LDA predicts that FeNi2S4 in C2/m (at the lattice parameters of FeV2S4) has a density of states within about 0.2 eV of the Fermi level of 0.726 states/eV per atom, a spin polarisation near the Fermi level of -29.93 % and a largest spin moment on one atom of 0.572 μB. GAM gives Hf2CoCu3Al2 in P3m1 (under uniaxial strain of +1.6% in the [11-20] direction) a volume of 15 Å³/atom. PBEsol predicts that FeCo2B in Pnma (biaxial ε_∥ = -0.5%, (100) plane) has a density of states within about 0.4 eV of the Fermi level of 0.954 states/eV per atom, a spin polarisation near the Fermi level of -49.09 %, a largest spin moment on one atom of 2.270 μB, an energy relative to the unstrained cell of 0.281 meV/atom and a mean in-plane stress, positive in tension of -1.073 GPa. r²SCAN+rVV10 gives GaAl5N5Sb in P3m1 ((0001) plane strained biaxially by +2.25%, remaining dimensions unchanged) a density of states within about 0.4 eV of the Fermi level of 0.094 states/eV per atom and a mean in-plane stress, positive in tension of 8.006 GPa. PBEsol predicts that α-Ti in P63/mmc has a density of states within about 0.2 eV of the Fermi level of 1.130 states/eV per atom and a mean Fermi velocity of 2.486 10⁵ m/s. PBEsol gives TaCo4Au in F-43m (FM state) a density of states within about 0.2 eV of the Fermi level of 1.480 states/eV per atom, a spin polarisation near the Fermi level of -59.68 % and a largest spin moment on one atom of 0.770 μB. HSE06 predicts that double perovskite Cs2NaBiBr6 has a mean electron effective mass of 0.43 m_e. N12 gives Pb2HgSnTe4 in P2/m a formation energy of -0.2 eV/atom. HSE06 predicts that CsSrBi in P4/nmm (pressure: 1 GPa) has an onset of strong absorption (10 per μm) of 2.339 eV, a reflectance at 589 nm of 26.91 %, a refractive index at 589 nm of 3.144, an extinction coefficient at 589 nm of 0.182, a refractive index at 193 nm of 1.110 and an extinction coefficient at 193 nm of 1.195. r²SCAN gives SiSn in P63mc (biaxial ε_∥ = +1%, (0001) plane) a lattice constant a of 4.280 Å, a lattice constant c of 6.969 Å, a density of 4.410 g/cm³, a mean distance to the nearest neighbour of 2.618 Å, a shortest distance from Si to its first shell of neighbours of 2.618 Å and a longest distance from Si to its first shell of neighbours of 2.619 Å. PET-OMat-S (machine-learned potential) gives Cs2InCl5 in P4/mmm a volume of 38 Å³/atom. PBEsol+DMFT gives NiPd2Fe in P4/mmm (biaxial ε_∥ = +1%, (001) plane) a largest lasting moment of a d shell in the paramagnet of 2.898 μB and a largest instantaneous moment of a d shell of 3.024 μB. EAM (force field) gives Co2PtAl4 in Imm2 (remark: doubtful: it relaxed to a cell whose proportions differ from the given one's by over 8%) a volume of 14 Å³/atom. BLYP predicts that LaIrCoO6 in P312 (pressure: 8 GPa) has a density of states within about 0.2 eV of the Fermi level of 0.523 states/eV per atom, a spin polarisation near the Fermi level of 8.25 % and a largest spin moment on one atom of 0.982 μB. PBEsol predicts that FeNi5Au2N2 in I4/mmm has a calculated band gap of 0.0 eV. HSEsol gives Ru2PtNiAl4 in P4mm a volume of 13 Å³/atom. HSE06+BSE gives caesium hexafluorobromate in R-3m (at the lattice parameters of CsClF6) a binding energy of the lowest direct exciton of 2.788 eV, an energy of the lowest bright exciton of 2.532 eV and an onset of strong absorption (10 per μm) of 3.143 eV. PET-MAD-S 1.6 (machine-learned potential) predicts that HfTi3Se8 in C2/m (biaxial ε_∥ = +0.75%, (001) plane) has an energy relative to the unstrained cell of 0.619 meV/atom and a mean in-plane stress, positive in tension of 0.548 GPa. optB88-vdW gives InB2N3 in P63/m (pressure: 2 GPa) a volume of 11 Å³/atom. LDA gives PtHg7 in Fm-3m a density of states within about 0.2 eV of the Fermi level of 0.493 states/eV per atom. OFR2 predicts that Al2Ga2N3As in P3m1 (under uniaxial strain of -3.6% in the [0001] direction) has a density of states within about 0.2 eV of the Fermi level of 0.083 states/eV per atom, an energy relative to the unstrained cell of 11.23 meV/atom and a uniaxial stress, positive in tension of -7.965 GPa. MACE-MPA-0 (machine-learned potential) predicts that AlMo3 in Immm (remark: without LO-TO splitting) has a highest zone-center phonon frequency of 290 cm-1. vdW-DF2 gives Y8ON in C2 a density of states within about 0.2 eV of the Fermi level of 1.277 states/eV per atom. r²SCAN predicts that Ge2Bi2Te5 in P1 has a volume of 34 Å³/atom.